Compound & Symmetry & System & Functional & Remark & Largest single-site spin moment (m_max) [μB] & experiment \\
\hline
LaGaSc2O6 & No. 146 & neutral interstitial H, 40-atom cell & DFT-PBE & - & 0.123 & - \\
Mn2GaSi & Pmn21 & (100) surface, 7.7 Å film & DFT-PBE & - & 2.836 & - \\
CrSiTe3 & - & sheet & DFT-HSE06 & - & 3.451 & - \\
CrOCl & - & sheet & DFT-r2SCAN & - & 2.426 & - \\
TiCrCl6 & No. 5 & sheet, 1 layer & rev-vdW-DF2 & - & 2.987 & - \\
CrF3 & No. 167 & - & DFT-PBEsol & - & 2.723 & ordered moment 3 μB (for Cr, 4.2 K) \\
high-temperature tetragonal NbPO5 & - & neutral Nb vacancy defect, 28-atom cell & DFT-PBE & - & 1.558 & - \\
Cs3CoF6 & Fm-3m & (110) surface, 10.2 Å film & DFT-PBE & not the ground state; doubtful: the run may have ended in a false, metastable or unconverged electronic or spin state & 3.005 & - \\
GeSiN2O & No. 8 & F on the O site (next to 2 Ge), 1 in 6 & WC & - & 0.162 & - \\
Li2NbBiO6 & No. 146 & Zr on the Bi site, 1 in 4 & PBE+U & - & 0.146 & - \\
Cr3CoS4Br4 & No. 38 & sheet, 1 layer & rev-vdW-DF2 & - & 2.808 & - \\
Mg3NiF8 & No. 10 & - & DFT-PBEsol & - & 1.685 & - \\